First-principles data

Calculations on an In atom (bonded to 4 O; to 5 O without the defect; 2.45 Å from the defect) at an O vacancy (charge +2; the missing O was bonded to 2 In and 1 Ga; nearest metals Ga at 2.1 Å, In at 2.4 Å, In at 2.8 Å, Ga at 3.5 Å and In at 3.8 Å) in amorphous InGaZnO4 cooled from the melt at 270 K/ps with r²SCAN (remark: such values missed their lab check, which had only other elements; a learned potential made the glass; includes a lasting rearrangement of the glass; the sign means little, as η is near 1) yield a quadrupole coupling C_Q of ¹¹⁵In of 436 MHz and a field-gradient asymmetry η of 0.93.